DFT results

crystal & space group & case & theory & result \\
\hline
Na4 Te3 & R-3m & - & r²SCAN+rVV10 & calculated Kane energy E_P of the lowest direct interband transition 0.00 eV \\
Cs2Sn2S5 & P-43m & gap: G0W0, wavelength: 589, thickness: 500 & r²SCAN+rVV10 & calculated Kane energy E_P of the lowest direct interband transition 0.00 eV \\
K4HgAs2 & R-3m & - & r²SCAN+rVV10 & calculated Kane energy E_P of the lowest direct interband transition 0.00 eV; calculated blueshift of the optical absorption onset from the electronic band gap 0.71 eV \\
Ge1 H1 I1 Si1 & P3m1 & - & r²SCAN & calculated Kane energy E_P of the lowest direct interband transition 4.34 eV; calculated blueshift of the optical absorption onset from the electronic band gap 0.02 eV \\
Ga2 In1 Se3 & Cm & gap: HSE06, wavelength: 589, thickness: 500 & r²SCAN & calculated Kane energy E_P of the lowest direct interband transition 2.39 eV \\
Be1 Cs1 Lu1 Te3 & Cmcm & - & r²SCAN+rVV10 & calculated Kane energy E_P of the lowest direct interband transition 0.23 eV; calculated blueshift of the optical absorption onset from the electronic band gap 0.13 eV \\
cubic perovskite AgMgF3 & - & - & r²SCAN & calculated Kane energy E_P of the lowest direct interband transition 0.00 eV \\
Ba3Ge2O4Te3 & R3m & - & r²SCAN & calculated Kane energy E_P of the lowest direct interband transition 0.29 eV \\
Zn2MoO4(TeO3) & P21 & - & r²SCAN & calculated Kane energy E_P of the lowest direct interband transition 1.05 eV \\
cristobalite-like germanium(IV) selenide & I-42d & - & r²SCAN+rVV10 & calculated Kane energy E_P of the lowest direct interband transition 2.70 eV; calculated blueshift of the optical absorption onset from the electronic band gap 0.54 eV \\
B2 Ca3 H9 Sb1 & P21 & gap: HSE06, wavelength: 589, thickness: 500 & r²SCAN & calculated Kane energy E_P of the lowest direct interband transition 0.53 eV \\
orthorhombic germanium(II) sulfide & - & - & r²SCAN+D4 & calculated Kane energy E_P of the lowest direct interband transition 0.16 eV \\
Ag1 Au1 Cs3 I5 & Cc & gap: HSE06, wavelength: 1550, thickness: 500 & r²SCAN+rVV10 & calculated Kane energy E_P of the lowest direct interband transition 0.31 eV \\
H2 O1 Rb2 & Cm & gap: HSE06, wavelength: 589, thickness: 500 & r²SCAN+rVV10 & calculated Kane energy E_P of the lowest direct interband transition 2.23 eV \\
Ge1 In1 S1 & R-3m & - & r²SCAN+rVV10 & calculated Kane energy E_P of the lowest direct interband transition 3.07 eV; calculated blueshift of the optical absorption onset from the electronic band gap 0.16 eV \\
GeTe2 (germanium ditelluride) & I-42d & - & r²SCAN+rVV10 & calculated Kane energy E_P of the lowest direct interband transition 0.00 eV; calculated blueshift of the optical absorption onset from the electronic band gap 0.94 eV \\
As1 Cs2 Cu1 & Cmcm & gap: HSE06, wavelength: 589, thickness: 500 & r²SCAN & calculated Kane energy E_P of the lowest direct interband transition 0.27 eV \\
Cd3 Mg1 Se4 & P-43m & - & r²SCAN+rVV10 & calculated Kane energy E_P of the lowest direct interband transition 10.19 eV; calculated blueshift of the optical absorption onset from the electronic band gap 0.03 eV \\
Ba2 Cl1 N1 & R-3m & - & r²SCAN+rVV10 & calculated Kane energy E_P of the lowest direct interband transition 0.01 eV \\
Ge1 N1 Na1 Se1 & Pca21 & - & r²SCAN+rVV10 & calculated Kane energy E_P of the lowest direct interband transition 0.53 eV \\
HfSiTe4 & C2/m & - & r²SCAN+rVV10 & calculated Kane energy E_P of the lowest direct interband transition 0.00 eV; calculated blueshift of the optical absorption onset from the electronic band gap 0.23 eV \\
Na2 P2 Rb2 Zn1 & R-3m & gap: HSE06, wavelength: 589, thickness: 500 & r²SCAN & calculated Kane energy E_P of the lowest direct interband transition 0.00 eV \\
LiMgAs & F-43m & - & r²SCAN+rVV10 & calculated Kane energy E_P of the lowest direct interband transition 13.11 eV; calculated blueshift of the optical absorption onset from the electronic band gap 0.71 eV \\
As1 Cu1 Mg1 Se4 & I-4 & - & r²SCAN+rVV10 & calculated Kane energy E_P of the lowest direct interband transition 2.93 eV \\